{"compound": "rhombohedral indium tin antimonide InSnSb", "space_group": "R3m", "system": "(112̄0) surface plane, 4.2 Å thin film", "method": "DFT-HSE06", "calculated E_gap [eV]": 0.00}
{"compound": "Pd3Cu4", "space_group": "R-3", "system": "Zn substituting for Cu (next to 8 Cu), 1 in 16", "method": "DFT-PBEsol", "energy of substitution [eV]": -0.70}